Calculated properties

When NaLi₃Pa₄O₁₂ (Im3̄) is calculated with r2SCAN shifted to the HSE06 gap, the onset of direct absorption at 10 per μm is 5.75 eV, the direct absorption at 589 nm is 0.00 per μm and the efficiency of an ideal solar cell 0.5 μm thick by direct absorption is 0.0 %. We ran r2SCAN shifted to the HSE06 gap on Tl₂AgRhF₆ (Fm3̄m) and found that its onset of direct absorption at 10 per μm is 4.34 eV, its direct absorption at 589 nm is 0.00 per μm and its efficiency of an ideal solar cell 0.5 μm thick by direct absorption is 0.8 %. When RaSrCaSeO₆ (F4̄3m) is calculated with r2SCAN shifted to the HSE06 gap, the onset of direct absorption at 10 per μm is 5.76 eV, the direct absorption at 589 nm is 0.00 per μm and the efficiency of an ideal solar cell 0.5 μm thick by direct absorption is 0.0 %. We ran r2SCAN shifted to the HSE06 gap on Lu₂O₃ (Ia3̄) and found that its onset of direct absorption at 10 per μm is 6.58 eV, its direct absorption at 589 nm is 0.00 per μm and its efficiency of an ideal solar cell 0.5 μm thick by direct absorption is 0.0 %. When Ba₂LaAsO₆ (Fm3̄m) is calculated with r2SCAN shifted to the HSE06 gap, the onset of direct absorption at 10 per μm is 6.53 eV, the direct absorption at 589 nm is 0.00 per μm and the efficiency of an ideal solar cell 0.5 μm thick by direct absorption is 0.0 %. When Ra₂Po₃ (P1̄) is calculated with r2SCAN+rVV10 shifted to the HSE06 gap, the onset of direct absorption at 10 per μm is 1.53 eV and the efficiency of an ideal solar cell 0.5 μm thick by direct absorption is 24.9 %. When Cu₃Zn₃Te₂O₁₂ (I2₁3) is calculated with r2SCAN shifted to the HSE06 gap, the onset of direct absorption at 10 per μm is 3.64 eV, the direct absorption at 589 nm is 0.00 per μm and the efficiency of an ideal solar cell 0.5 μm thick by direct absorption is 3.1 %. We ran r2SCAN shifted to the HSE06 gap on Ba2PrSbO6 (Fm-3m) and found that its onset of direct absorption at 10 per μm is 6.54 eV, its direct absorption at 589 nm is 0.00 per μm and its efficiency of an ideal solar cell 0.5 μm thick by direct absorption is 0.0 %. We ran r2SCAN shifted to the HSE06 gap on LiAl₅S₈ (F4̄3m) and found that its onset of direct absorption at 10 per μm is 5.02 eV, its direct absorption at 589 nm is 0.00 per μm and its efficiency of an ideal solar cell 0.5 μm thick by direct absorption is 0.7 %. We ran r2SCAN shifted to the HSE06 gap on Rb₂LiLuF₆ (Fm3̄m) and found that its onset of direct absorption at 10 per μm is 10.71 eV, its direct absorption at 589 nm is 0.00 per μm and its efficiency of an ideal solar cell 0.5 μm thick by direct absorption is 0.0 %. When GdV2O4 (C2) is calculated with r2SCAN+U shifted to the HSE06 gap, the onset of direct absorption at 10 per μm is 1.52 eV and the efficiency of an ideal solar cell 0.5 μm thick by direct absorption is 27.8 %. When SrTcO3 (Pm-3m) is calculated with r2SCAN shifted to the HSE06 gap, the onset of direct absorption at 10 per μm is 3.36 eV, the direct absorption at 589 nm is 0.00 per μm and the efficiency of an ideal solar cell 0.5 μm thick by direct absorption is 2.6 %.